First-principles data

According to PET-OMat-S (machine-learned potential), Na2Mg2SbP in P4mm (1 + 1 superlattice) has an atomic volume of 24.7 Å^3/atom.
As measured, unstrained LiNbO3 (R3c) has a static permittivity of 28 (single crystal, 298 K, component along modulating field). At the r²SCAN level, ferroelectric LiNbO₃ (-1% equibiaxial strain in (0001)) shows an εs of 32.9.
According to r²SCAN, LaAuSb in P3m1 has a mass density of 9.289 g cm⁻³, a mean NN distance of 2.881 Å, a unit-cell edge length a of 4.597 Å, a unit-cell parameter c of 4.471 Å and a mean Au-site bond distance (CN = 3) of 2.733 Å.
At the HSE06 level, Ba₃NF₃ in P2₁/m shows a unit-cell edge length a of 7.628 Å, a b of 4.041 Å, a unit-cell parameter c of 10.64 Å, a mass density of 4.998 g cm⁻³, a mean NN distance of 2.657 Å and a lattice angle β of the conventional cell of 101.9 °.
At the LDA level, Ru₂CuNi in Pmm2 (remark: doubtful: it includes the strain energy of another functional's geometry) shows a formation energy of 0.15 eV/atom.
At the AM05 level, ZrTaV₄ in F4̄3m shows a density of states N(E) averaged over approximately EF ± 0.2 eV of 1.729 states/eV per atom.
At the GLLB-SC level, Li₃BrICl in Cc (+1.5% equibiaxial strain in (100), other strain components zero) shows a computed Eg of 7.61 eV.
At the SCAN level, KRbMg₂Bi₂ in P4mm shows a computed Eg of 0.53 eV.
According to HISS+SOC, Pb₂Be₄S₃Se₃ in P3m1 (lattice parameters set to Hg₂Be₄S₃Se₃ values) has a computed lowest direct band-gap energy E_dir of 0.704 eV.
At the r2SCAN+D3(BJ) level, NbP₂ in C2/m (+0.5% equibiaxial strain in (001)) shows an atomic volume of 15.9 Å^3/atom.
At the HSE06 level, CaPdCu₂ in R3m shows a formation energy of -0.32 eV/atom.
At the HSE06 level, Cd₂Zn₃S₃Te₂ in R3m shows a computed Eg of 0.62 eV.
At the r²SCAN level, GaAl₇N₄Sb₄ in R3m shows a mass density of 4.679 g cm⁻³, a mean NN distance of 2.240 Å, a unit-cell edge length a of 3.099 Å, a unit-cell parameter c of 102.7 Å and a mean Sb-site bond distance (CN = 4) of 3.021 Å.
According to PBEsol, Ga₂SeS in Pmn2₁ (remark: doubtful: two programs disagree under PBEsol) has an atomic volume of 23.7 Å^3/atom.
According to HSE06, HfNb₃CN₃ in P3m1 has a density of states N(E) averaged over approximately EF ± 0.2 eV of 0.347 states/eV per atom.
According to r²SCAN, AgCuAl₄ in P3m1 (remark: doubtful) has a density of states N(E) averaged over approximately EF ± 0.2 eV of 0.333 states/eV per atom.
According to r2SCAN+D3(BJ), Sb8Te5S7 in Pm has a formation energy of -0.23 eV/atom.
According to SevenNet-l3i5 (machine-learned potential), ZrAuHg₄ in P6/mmm has a formation energy of 0.00 eV/atom.
When Si0.5Ge0.5 (alloy, amorphous) is measured, the optical gap is 1.45 eV (film, hydrogenated a-Si,Ge:H, about 50 at.% Ge, glow discharge, Tauc plot). At the HSE06 level, SiGe in Fmmm (pressurized to 3 GPa) shows a computed Eg of 0.53 eV.
At the MACE-MPA-0 (machine-learned potential) level, Pd₂In₃ in P3̄m1 (-2.4% uniaxial deformation along [0001]) (remark: without LO-TO splitting) shows a top zone-centre optical mode of 194 cm-1.
At the HSE06 level, Al₇InO₁₂ in Pm shows a computed Eg of 4.48 eV.
According to SOGGA, SrAuSi₃ in I4mm has an atomic volume of 18.8 Å^3/atom.
At the GFN1-xTB (tight binding) level, TiS in I41md shows a wavenumber of the lowest-lying optical phonon at the Brillouin zone centre (negative if imaginary) of 114.4 cm-1.
According to HSE06, MgCu₂S₂ in P3̄m1 has an atomic volume of 15.7 Å^3/atom.